Computed values

GGA-PBEsol run on hydroxylated α-cristobalite SiO₂(101) (single silanols, 4.9 OH/nm²), band of the bend of OH bonded to Si (mixed with the Si-O stretch of OH bonded to Si; motion of the slab's own bonds; 2 modes per cell) at the reacting site before the step O-H* + SiMe3(NEt2) → O-SiMe2(NEt2)* + CH4, 1.6 nm² cell (remark: not checked against measurements; rough, from few k-points) finished: IR band intensity per simulation cell (sum over both field directions parallel to the surface) = 230 km/mol